We ran rVV10 on a neutral vacant S site (Va_S) (site 3 of 3) in Ta4MoS3Se7 in R3m, #160 (45-atom host supercell, chemical potentials taken from the elemental phases) and found that its defect formation energy is 3.11 eV.
We ran DFT-PBEsol on a (110)-oriented TiNb2Mo3 surface in P4/mmm, #123 (6.7-Å-thick slab) and found that its surface energy is 2.72 J/m².
When a (100)-oriented CaAu2Al surface in Pnma, #62 (3.7-Å-thick slab) is calculated with r2SCAN+SOC (remark: doubtful), the density of states within about 0.2 eV of the Fermi level is 0.569 states/eV per atom.
We ran N12 on In2PSb in Amm2, #38 and found that its density of states within about 0.4 eV of the Fermi level is 0.407 states/eV per atom.
We ran DFT-PBEsol on BaAg2Ge2 in Fmmm, #69 and found that its density of states within about 0.4 eV of the Fermi level is 0.380 states/eV per atom, its shear modulus (Hill average) is 35.95 GPa, its Young's modulus (Hill average) is 91.89 GPa, its Poisson's ratio (Hill average) is 0.278, its longitudinal speed of sound in a polycrystal is 3.952 km/s and its transverse speed of sound in a polycrystal is 2.192 km/s.
When a neutral S vacancy (4-fold site) in Cd3ZnS2Se2 in Amm2 (32-atom cell, from the pure elements) is calculated with DFT-HSE06 (remark: doubtful: it includes the strain energy of another functional's geometry), the defect formation energy is 1.34 eV.
When BaSrAu2AsP in C2221 is calculated with PET-MAD-S 1.6 (machine-learned potential), the bulk modulus is 61 GPa.
When Mo3S3SeTe2 in Cm, #8 is calculated with HSE06+D3, the lattice constant a is 5.655 Å, the lattice constant b is 9.783 Å, the lattice constant c is 6.893 Å, the density is 6.450 g/cm³, the mean distance to the nearest neighbour is 2.465 Å and the β of the conventional cell is 104.1 °.
When Zn11CdS2Se10 in P1, #1 (small pair separation) is calculated with DFT-HSE06, the shortest distance between the two Cd atoms is 4.077 Å.
When FeNiTe in P-3m1 is calculated with rVV10, the calculated band gap is 0.00 eV.
We ran M06-SX on Ga2Al2As3Sb in P3m1, #156 and found that its calculated widest gap near the Fermi level is 0.803 eV and its calculated gap between filled and empty levels is 0.803 eV.
When a (10-10)-oriented Hf2Ni4ZnAl surface in P-3m1, #164 (10.5-Å-thick slab) is calculated with DFT-r2SCAN, the density of states within about 0.2 eV of the Fermi level is 0.539 states/eV per atom.